Calculated properties

## zinc-blende silicon carbide, Cd dopant on a C site, defects of charge +4 at 1 × 10²⁰ cm⁻³, no scattering by free electrons or holes
r2SCAN + T-matrix and Boltzmann transport results
remark: this method missed its lab check on dopants that give free carriers; the defect's scattering is probably a little low
lattice thermal conductivity κL at room temperature for a boundary mean free path of 20 nm: 27.9 W/m·K
lattice thermal conductivity κL at room temperature for a boundary mean free path of 100 nm: 60.6 W/m·K
lattice thermal conductivity κL at room temperature for a boundary mean free path of 1000 nm: 108 W/m·K